First-principles data

Compound, Symmetry, Theory, Computed electronic band gap [eV]
PbZr₃O₄F₆, "Fm3̄m, No. 225", DFT-LDA, 2.7